Relaxed structures from a DFT study of these cases:
- bulk wurtzite Al0.67Sc0.33N; ordered alloy with zigzag chains of the rarer cation, stress-free
- bulk CsCl-type RuAl; stress-free
- a shorted capacitor of wurtzite Al0.67Sc0.33N (0001) between Ru-ended RuAl(001) electrodes; 8 cation planes thick, ordered alloy with zigzag chains of the rarer cation, CsCl-type RuAl strained to fit the film, abrupt single-domain model

They can include metastable forms, forms that only their symmetry keeps from distorting, and reference structures, such as a clean host or a free molecule. Many lattices were held, and may come from another functional. Learned potentials proposed many of the starting structures, and made any amorphous part.

A periodic stack of film and electrode (78 Al, 72 N, 40 Ru and 24 Sc atoms), relaxed in r2SCAN+rVV10 with its third lattice vector free:
214
Lattice="5.6364 0 0 -2.8182 14.7152 0 1.3284 4.2659 30.8743" pbc="T T T"
Al 2.853 1.632 0.026
Al 0.035 3.238 0.024
Al 2.878 8.114 -0.003
Al 2.878 11.479 0.007
N 2.935 1.776 1.913
N 0.116 3.093 1.91
N 0.134 6.719 1.864
N 2.921 8.029 1.868
N 2.919 11.566 1.88
N 0.133 12.88 1.882
N 2.672 4.903 2.094
N -0.11 9.799 2.126
N 2.675 14.687 2.111
Sc 4.784 4.909 2.268
Sc -0.855 14.684 2.284
Sc 1.961 9.795 2.42
Al 4.706 1.661 2.484
Al 1.888 3.212 2.478
Al 1.884 6.582 2.469
Al -0.927 8.123 2.463
Al -0.928 11.471 2.472
Al 1.885 13.011 2.486
N 1.808 6.693 4.346
N -1.017 8.014 4.346
N 4.632 1.765 4.372
N 1.816 3.109 4.361
N -1.018 11.581 4.359
N 1.809 12.906 4.37
N 4.868 4.902 4.516
N 2.045 9.8 4.596
N -0.774 14.692 4.558
Sc 2.784 4.899 4.776
Sc -0.061 9.794 4.828
Sc 2.78 14.699 4.801
Al 2.847 1.66 4.922
Al 0.031 3.227 4.908
Al 0.033 6.571 4.918
Al 2.854 8.106 4.947
Al 0.03 13.02 4.935
Al 2.855 11.486 4.962
N 2.914 1.765 6.816
N 0.099 3.126 6.797
N 0.115 6.681 6.806
N 2.936 8.001 6.821
N 2.938 11.589 6.847
N 0.114 12.915 6.828
N 2.693 4.896 6.985
N -0.13 9.796 7.029
N 2.695 14.704 7.059
Sc 4.772 4.905 7.272
Sc 1.972 9.785 7.257
Sc -0.847 14.699 7.277
Al 4.699 1.689 7.368
Al 1.877 3.227 7.363
Al 1.888 6.564 7.393
Al -0.929 8.107 7.401
Al -0.921 11.477 7.418
Al 1.883 13.018 7.412
N 1.792 3.129 9.249
N 4.615 1.802 9.252
N 1.815 6.673 9.281
N 4.636 8.007 9.282
N -0.989 11.577 9.314
N 1.801 12.91 9.315
N 2.065 9.783 9.431
N 4.848 4.91 9.472
N -0.771 14.7 9.54
Sc -0.01 9.77 9.727
Sc 2.743 14.73 9.682
Al 2.845 1.708 9.82
Al 5.658 3.236 9.84
Sc 2.766 4.895 9.767
Al 2.855 11.448 9.836
Al 0.039 6.573 9.868
Al 2.861 8.115 9.863
Al 0.034 13.013 9.898
N 2.911 1.821 11.696
N 5.731 3.129 11.72
N 0.123 6.68 11.749
N 2.936 11.544 11.716
N 2.938 8.025 11.753
N -0.08 9.764 11.911
N 0.112 12.916 11.855
N 2.657 14.741 11.888
N 2.68 4.897 11.982
Sc -0.89 14.774 12.064
Sc 4.784 4.914 12.231
Al 4.668 1.714 12.298
Al 1.854 3.217 12.329
Al 4.719 8.11 12.346
Sc 1.984 9.783 12.296
Al -0.936 11.389 12.27
Al 1.963 13.025 12.254
Al 1.89 6.59 12.358
N 1.741 3.038 14.204
N 1.824 6.699 14.243
N 4.65 8.023 14.225
N -0.976 11.532 14.154
N 1.872 12.922 14.157
Al 0.05 13.027 14.181
N 1.737 16.542 14.18
N -0.776 14.653 14.272
N 4.863 4.938 14.399
N 2.117 9.829 14.522
Sc 2.749 4.841 14.639
Sc 2.765 14.77 14.604
Al 5.614 3.251 14.797
Al 0.048 6.593 14.838
Sc -0.012 9.784 14.763
Al 2.931 11.537 14.832
Al -0.026 16.314 14.78
Al 2.896 8.101 14.877
N 5.634 3.172 16.677
N 2.612 4.717 16.716
N 0.151 6.698 16.732
N 3.099 11.833 16.692
N 2.643 14.853 16.666
N -0.033 16.284 16.661
N 2.969 7.94 16.762
N -0.08 9.745 16.83
Sc 2.035 9.938 17.135
Al 1.762 16.456 17.148
Al 1.79 3.051 17.175
Sc 4.662 4.986 17.173
Al 1.919 6.404 17.205
Al 1.881 13.233 17.197
Sc -0.986 14.358 17.171
Al 4.747 8.123 17.376
Al -0.928 11.251 17.545
Ru 0.371 12.68 18.999
Ru 2.821 15.311 19.006
Ru 0.083 15.857 19.001
Ru 5.729 3.542 19.066
Ru 2.851 4.155 19.073
Ru 3.086 12.299 19.124
Ru 0.267 6.637 19.17
Ru 0.244 9.632 19.167
Ru 3.136 7.002 19.258
Ru 3.17 9.46 19.329
Al -1.174 14.059 20.262
Al 1.616 14.055 20.648
Al -1.267 17.037 20.644
Al 1.545 17.027 20.643
Al 4.463 5.235 20.67
Al 1.625 11.097 20.705
Al 4.546 11.117 20.721
Al 1.564 5.254 20.773
Al 1.577 8.161 20.832
Al 4.582 8.153 20.898
N 4.422 14.069 22.118
Ru 5.813 3.725 22.21
Ru 3.012 3.773 22.195
Ru 0.246 12.619 22.217
Ru 3.029 12.569 22.223
Ru 2.986 15.537 22.182
Ru 0.202 15.554 22.172
Ru 3.055 6.686 22.274
Ru 5.867 6.668 22.333
Ru 0.253 9.681 22.305
Ru 3.062 9.68 22.27
Al 1.62 5.178 23.792
Al 4.446 5.183 23.794
Al 1.664 8.187 23.799
Al 4.44 8.197 23.807
Al 1.623 11.14 23.805
Al 4.471 11.131 23.807
Al 1.621 14.073 23.831
Al -1.188 17.013 23.752
Al 1.584 17.005 23.753
Al 4.434 14.067 23.989
Ru 5.848 3.698 25.326
Ru 3.046 6.656 25.317
Ru 5.863 6.727 25.31
Ru 3.04 9.691 25.342
Ru 3.028 12.548 25.344
Ru 0.214 15.554 25.345
Ru 3.02 15.596 25.313
Ru 3.03 3.757 25.358
Ru 0.23 9.64 25.364
Ru 0.223 12.59 25.369
Al 1.541 5.209 26.832
Al 4.537 5.235 26.809
Al 1.72 8.153 26.811
Al 4.367 8.184 26.831
Al 1.698 14.079 26.799
Al 4.379 14.077 26.807
Al 1.57 11.143 26.917
Al 4.499 11.128 26.925
Al -1.146 16.989 26.923
Al 1.564 16.976 26.911
Ru 3.048 6.555 28.429
Ru 5.863 6.837 28.431
Ru 3.027 9.851 28.376
Ru 0.233 12.782 28.387
Ru 0.228 15.359 28.395
Ru 3.021 18.257 28.378
Ru 3.095 4.1 28.491
Ru 0.281 9.29 28.494
Ru 3.048 12.708 28.589
Ru 3.045 15.411 28.603
N 3.103 11.018 30.14
N 3.102 17.107 30.155
N 5.928 6.086 30.327
N 3.111 7.314 30.324
N 0.318 12.28 30.332
N 0.319 15.843 30.346
N 3.366 14.063 30.416
Sc 6.922 4.277 30.719
Sc 4.104 9.127 30.713
N 0.557 9.188 30.681
N 0.554 18.932 30.685
Al 1.37 10.858 30.846
Sc 1.311 14.062 30.777
Al 1.37 17.267 30.861
